PBEsol gives a zinc dopant on an indium site in cubic Pd₇In in Fm-3m (substituted fraction x = 1/4) a substitution energy of 0.50 eV.

r2SCAN predicts that a calcium dopant on an yttrium site in hexagonal Y₃Ge₅ in P-62c (substituted fraction x = 1/12) has a density of states within about 0.4 eV of the Fermi level of 0.319 states/eV per atom.

PBEsol predicts that hexagonal GdNiAl in P-62m has an elastic constant C13 of 87.63 GPa, an elastic constant C33 of 128.1 GPa, an elastic constant C44 of 59.10 GPa, a largest spin moment on one atom of 6.989 μB, a Poisson's ratio (Hill average) of 0.327 and a longitudinal speed of sound in a polycrystal of 4.407 km/s.

HSE06 gives orthorhombic Ba₂CuO₃ in Immm a density of states within about 0.4 eV of the Fermi level of 0.089 states/eV per atom.

PBEsol predicts that the (100) surface of Pd2Ni in C2/m (9.8 Å film) has a surface energy of 2.06 J/m2.

PBEsol predicts that Y3InS in Cmcm has an energy of formation of -1.16 eV/atom.

PBEsol gives Cd substituting for Mg in CaMg4Sn3 in P4/mmm (25% Cd) a density of states within about 0.4 eV of the Fermi level of 0.327 states/eV per atom.

PET-OMAD-S (machine-learned potential) predicts that orthorhombic VW₃ in Immm has a volume of 15.0 Å³/atom.

SCAN+rVV10 predicts that a neutral N-on-P antisite in B3N2P in C222 (24-atom cell, from the pure elements) (remark: doubtful: it includes the strain energy of another functional's geometry) has a defect formation energy of -2.61 eV.

AM05 predicts that a platinum dopant on a gold site (next to 10 Au and 2 Ni) in cubic NiAu₇ in Fm-3m (substituted fraction x = 1/28) (remark: doubtful) has a density of states within about 0.4 eV of the Fermi level of 0.556 states/eV per atom.

HSE06 gives tetragonal In₇P₂As₂Sb₃ in I-4m2 a calculated widest gap near the Fermi level of 0.261 eV and a calculated gap between filled and empty levels of 0.261 eV.

MACE-MPA-0 (machine-learned potential) gives tetragonal Ba₄SbTe₂Cl in I4/mmm (remark: without LO-TO splitting) a top optical phonon of 113 cm-1.

HSEsol gives rhombohedral Bi₇Sb in R3m a calculated band gap of 0.00 eV.

PBEsol predicts that tetragonal AgCu₂Al₂(100) surface in P4/mbm (thickness t = 10.7 Å) has a density of states within about 0.2 eV of the Fermi level of 0.282 states/eV per atom.

HSE06 gives monoclinic La₄AgAuSi₄ in Cm a calculated band gap of 0.00 eV.

PBEsol gives trigonal Al₂BPAs₂(11-20) surface in P3m1 (thickness t = 5.6 Å) a surface energy of 0.43 J/m2.